First-principles data

According to DFT (r2SCAN), Lu2Ge2O5 (space group P-3m1) (at 8 GPa) has a directionally averaged hole effective mass (harmonic mean) of 1.392 m0.

According to DFT (PBE), SnGe2O6 (space group C222) (at 8 GPa) (remark: doubtful) has a directionally averaged hole effective mass (harmonic mean) of 1.739 m0.